First-principles data

* Al9Cu3Mg (C2/m, no. 12): r2SCAN meta-GGA density of states at the Fermi level 0.32 per eV per atom
* Pt4Rh2V (C2/m, no. 12): r2SCAN meta-GGA density of states at the Fermi level 0.97 per eV per atom
* TaIrRhO6 (P4_2nm, no. 102): r2SCAN meta-GGA density of states at the Fermi level 0.037 per eV per atom
* Ir2RhTi4 (R-3m, no. 166): r2SCAN meta-GGA density of states at the Fermi level 0.54 per eV per atom
* Ba2GeSe (Cmcm, no. 63): r2SCAN+rVV10 density of states at the Fermi level 0.21 per eV per atom
* CaFe2O2(PO4)2 (Fddd): r2SCAN+U density of states at the Fermi level 0.031 per eV per atom
* BaGa2H2 (P-3m1): r2SCAN meta-GGA density of states at the Fermi level 0.038 per eV per atom
* Mn3Pd4Al (I4/mmm): r2SCAN meta-GGA density of states at the Fermi level 0.30 per eV per atom
* Pd2NiGe4 (R-3m, no. 166): r2SCAN meta-GGA density of states at the Fermi level 0.35 per eV per atom
* Rh2La3Ca2 (C2/m, no. 12): r2SCAN meta-GGA density of states at the Fermi level 0.63 per eV per atom
* PaPtBe (P63/mmc): r2SCAN meta-GGA density of states at the Fermi level 0.75 per eV per atom
* Cu6Pd6Y (Immm, no. 71): r2SCAN meta-GGA density of states at the Fermi level 0.32 per eV per atom
* AuRh2CoLa8 (P2/m, no. 10): r2SCAN meta-GGA density of states at the Fermi level 0.78 per eV per atom
* Al2Ga5 (C2/c, no. 15): r2SCAN meta-GGA density of states at the Fermi level 0.35 per eV per atom
* Ag6ScLa5 (Immm, no. 71): r2SCAN meta-GGA density of states at the Fermi level 0.83 per eV per atom
* MnAu4Bi (P4/mmm): r2SCAN meta-GGA density of states at the Fermi level 0.31 per eV per atom
* CoGe2 (Fm-3m): r2SCAN meta-GGA density of states at the Fermi level 0.42 per eV per atom
* In12ScLa3 (P4/mmm, no. 123): r2SCAN meta-GGA density of states at the Fermi level 0.52 per eV per atom
* AlMoFe2 (Fm-3m, no. 225): r2SCAN meta-GGA density of states at the Fermi level 0.54 per eV per atom
* Sc4CuGa3 (Pmm2): r2SCAN meta-GGA density of states at the Fermi level 0.65 per eV per atom
* CuPd12Mg3 (P4/mmm, no. 123): r2SCAN meta-GGA density of states at the Fermi level 0.95 per eV per atom
* Ca5IrAu2 (Pbam): r2SCAN meta-GGA density of states at the Fermi level 0.38 per eV per atom
* PtRuNb14 (Cmmm, no. 65): r2SCAN meta-GGA density of states at the Fermi level 0.85 per eV per atom
* Ba2IrPd3Sn4 (P-4m2): r2SCAN meta-GGA density of states at the Fermi level 0.53 per eV per atom